DFT results

Formula & Space group & Case & Functional & G₀W₀(HSE06) fundamental gap [eV] & Smallest same-spin direct gap from G0W0 on top of HSE06 [eV] & Energy separation between spin-up and spin-down conduction band minima from one-shot GW on HSE06 [eV] & VBM spin splitting (G0W0, HSE06 starting point) [eV] \\
\hline
MnNiO6Tl2 & R3, No. 146 & start: HSE06 & G0W0@HSE06 & 2.03 & 2.50 & 0.06 & 0.16 \\